Formula  Space group  Theory  Result
monoclinic Hf4Mn3Co  P2/m  r²SCAN  maximum ρλ over the transport axes 33.2 ×10⁻¹⁶ Ω m²
ScMgPt5Si2  P4/mmm  r²SCAN  electronic DOS at the Fermi energy 0.42 per eV per atom
Y2PdAl  Fm-3m  r²SCAN  reflectance at 450 nm 33 %; reflectance at 550 nm 39 %; reflectance at 633 nm 45 %; reflectance at 650 nm 46 %
trigonal CaYPuO6  P-31c  r2SCAN+U  formation energy per atom -3.0 eV per atom